Q: What does DFT-r2SCAN give for L12 TiNi3 (Pm-3m)?
A: The shear modulus is 107 GPa and the Young's modulus is 275 GPa.

Q: What does DFT-r2SCAN give for Be₂HfF₈ (P4/nnc, #126)?
A: The shear modulus is 41 GPa and the Young's modulus is 99 GPa.

Q: What does DFT-r2SCAN give for Zr₂BeB₃ (P6/mmm, #191)?
A: The shear modulus is 204 GPa and the Young's modulus is 460 GPa.

Q: What does DFT-r2SCAN give for TaVB₃ (Cmcm, #63)?
A: The shear modulus is 224 GPa and the Young's modulus is 536 GPa.

Task: estimate the DFT-r2SCAN result for Ti3P-type Ta₃Si.
Answer: shear modulus 96 GPa and Young's modulus 252 GPa

Task: estimate the DFT-r2SCAN result for Sc₆In₂B (Fm-3m, #225).
Answer: shear modulus 52 GPa and Young's modulus 124 GPa

Q: What does DFT-r2SCAN give for Ta₅Ni₄P₄ (I4/m, #87)?
A: The shear modulus is 123 GPa and the Young's modulus is 316 GPa.

Q: What does DFT-r2SCAN give for CdIn₂GeN₄ (I-42m, #121)?
A: The shear modulus is 63 GPa and the Young's modulus is 166 GPa.

Q: What does DFT-r2SCAN give for PbHfO₄ (P2₁2₁2, #18)?
A: The shear modulus is 56 GPa and the Young's modulus is 147 GPa.

Q: What does DFT-r2SCAN give for TiCoB3 (Cmcm)?
A: The shear modulus is 228 GPa and the Young's modulus is 539 GPa.

Q: What does DFT-r2SCAN give for Ta₂W₂Re (I4/mmm, #139)?
A: The shear modulus is 147 GPa and the Young's modulus is 377 GPa.

Task: estimate the DFT-r2SCAN result for Hf6NiAlSb (P-62c).
Answer: shear modulus 77 GPa and Young's modulus 193 GPa